Simulation summary

a collision-limit estimate on ωB97M-V//PBE0-D3(BJ) run on the gas-phase reaction [Re(CO)5]2 → 2 Re(CO)5 (remark: not checked against measurements; the dimer is a loose pair) finished: log10 of an upper bound on the high-pressure rate constant in s⁻¹ at 200 °C = -6.5, log10 of an upper bound on the high-pressure rate constant in s⁻¹ at 300 °C = -1.7, log10 of an upper bound on the high-pressure rate constant in s⁻¹ at 400 °C = 1.7
CCSD(T)//ωB97X-D3(BJ) run on RuBr2(CO)⁻ + CO⁺ ion-pair channel of gas-phase RuBr2(CO)2 under electron impact (remark: not checked against measurements) finished: thermochemical reaction threshold ΔE(0 K) = 12.33 eV